Computed values

GGA-PBE gives PaUMo2B6 (space group P-6m2) an enthalpy of formation of -0.52 eV per atom.

r²SCAN predicts that MgBe3O4 (space group P-43m) has an enthalpy of formation of -2.79 eV per atom.